{"formula": "Pca2_1 Hf0.5Zr0.5O2 (001) slab in vacuum (6 cation layers)", "case": "polar axis c, Hf and Zr in alternate planes, 1×2 cell, with 2 × (OH⁻ added on the positive face and H⁺ added on the negative face), doped with 2 Sc for Hf and 1 O vacancy per 53 Å² cell, dopants in the outermost cation layer at the polarization's positive face", "xc": "r2SCAN on r2SCAN+rVV10 geometries", "remark": "the same calculation in r2SCAN+rVV10 missed its lab check; includes a lasting rearrangement of the host; includes a rearrangement of a face with the dopants in the middle", "segregation energy from the film's middle (negative if favorable) [eV per Sc]": -0.097}
{"formula": "a free-standing (110) film of 6 cation layers cut from rutile (P42/mnm) GeO2", "case": "2×1 cell, bare, doped with 2 Sc for Ge and 1 O vacancy per 36 Å² cell, dopants in the outermost cation layer", "xc": "LDA on r2SCAN+rVV10 geometries", "remark": "the same calculation in r2SCAN+rVV10 missed its lab check", "segregation energy from the film's middle (negative if favorable) [eV per Sc]": -1.285}